DFT results

With one-shot HSE06 on r²SCAN+rVV10 orbitals and geometries, we obtain for a free-standing (111) slab of cubic (Fm-3m) HfO₂ with 5 cation layers (in-plane lattice relaxed, with areas as cut, bare, held to its symmetry) (remark: not checked against measurements; keeps its phase only while its symmetry is held) a surface energy per unit area (mean of both faces) of 0.85 J/m2 and an energy measured from that of the bulk P21/c monoclinic structure of 470.4 meV per cation. With r2SCAN, we obtain for an O atom (bonded to 4 Zn at 1.89 to 2.03 Å) (the lower in coupling of 2 such) in amorphous mixed oxide of indium, gallium and zinc in the atomic proportions 5:1:6 (no defects, quench #2) (remark: such values missed their lab check; a learned potential made the glass) a ¹⁷O quadrupole coupling C_Q (eQV_zz/h) of -1.06 MHz and an EFG asymmetry parameter η of 0.24. Calculations on decomposition of surface-bound Ta(CO) to Ta* and CO* on Si-terminated TaSi₂ (10-12) with harmonic transition-state theory on rev-vdW-DF2 (remark: this method missed its lab check on barriers; the surface itself rearranges) yield a log10(k_f/s⁻¹) at 200 °C of 0.0, a log10(k_f/s⁻¹) at 300 °C of 2.5 and a log10(k_f/s⁻¹) at 400 °C of 4.1. With PBEsol on r²SCAN geometries, we obtain for Ge replacing N at the I_1 fault, (0001) plane, in hexagonal InN (space group P6₃mc, #186) (charge state -1) (remark: not checked against measurements) a dopant segregation energy at the site closest to the fault plane, taken from the side of the polar fault with the lower dopant energy, negative values meaning segregation is favored of -0.069 eV. With r2SCAN, we obtain for an O atom (neighbours Ga at 1.81 Å (which has 4 O), Ga at 1.87 Å (6 O), Ga at 1.93 Å (5 O)) in amorphous In-Ga oxide (In:Ga = 1:2) (defect-free, quenched sample 2) (remark: not checked against measurements; a learned potential made the glass) an initial-state O 1s binding energy relative to the average for oxygen in the defect-free film of -0.02 eV. Calculations on the vacancy-Si pair (v_Al–Si_Al) in alpha-Al₂O₃ (charge -1, spin 1/2, about C1 symmetry, nucleus: Al with 6 O at 1.91 to 1.93 Å, part of the defect, 3.75 Å from the atom with the most spin) with HSE06 (remark: the isotropic part lacks core polarization) yield an aluminum-27 A-tensor principal value closest to zero of 0.34 MHz, a principal ²⁷Al hyperfine coupling of second-largest magnitude of -0.70 MHz and an aluminum-27 A-tensor principal value with the largest magnitude of -0.73 MHz. Calculations on an O atom (bonded to 2 In and 1 Ga; 2.93 Å from the defect) at an O vacancy (charge 0; the missing O was bonded to 1 In and 3 Ga; nearest metals Ga at 1.8 Å, Ga at 2.3 Å, Ga at 2.3 Å, In at 2.4 Å and Ga at 3.6 Å) in glassy InGaZnO₄ with r2SCAN (remark: such values missed their lab check; a learned potential made the glass; it may ionize in a larger cell) yield a ¹⁷O quadrupole coupling C_Q (eQV_zz/h) of 5.82 MHz and an EFG asymmetry parameter η of 0.28. With PBEsol, we obtain for a 2-atom Ti cluster on Ru(0001) (lowest form found, unreacted with the surface) (remark: the same calculation in r2SCAN+rVV10 missed its lab check) a −E_form per atom of the adsorbed cluster, relative to isolated adatoms (positive = stable) of -0.07 eV, an E_(N−1) + E_1 − E_N (adsorbed clusters and isolated adatom) of -0.13 eV, an E_f/atom, referenced to the bulk metal of -0.85 eV and a per-atom atomisation energy of the adsorbed cluster into gas-phase atoms, leaving the clean slab of 6.67 eV.